CsCo2S2 [I4/mmm], (1 0 1) slab, 10.7 Å thick film by MVS → magnetic moment per atom 1.00 μB per atom
Sc4CoCu3 [P4/mmm], (1 1 0) slab, 6.7 Å thick film by DFT-r2SCAN → magnetic moment per atom 0.10 μB per atom
MnSnSe4 [P2/m], sheet, 2 layers by rVV10 → magnetic moment per atom 0.47 μB per atom
LaMnSi [P4/nmm], (100) surface, 10.0 Å film by DFT-PBEsol → magnetic moment per atom 0.58 μB per atom
NiAu2 [C2/m], (001) surface, 20.1 Å film by DFT (LDA) → magnetic moment per atom 0.09 μB per atom
Sc3RhCo2 [P4/mmm], (1 1 0) slab, 8.8 Å thick film by vdW-DF → magnetic moment per atom 0.08 μB per atom
YMnPdSi2, (100) surface slab, about 8 Å thick, with copper in place of the outermost manganese by DFT-PBEsol → magnetic moment per atom 0.29 μB per atom
LiFeO3 [Pnna], (1 0 0) slab, 7.1 Å thick film by DFT-PBEsol (remark: not the ground state) → magnetic moment per atom 0.47 μB per atom